Computed values

Ti4CN2 (space group I4/mmm, no. 139) by r²SCAN -> formation energy from the elements -1.49 eV atom⁻¹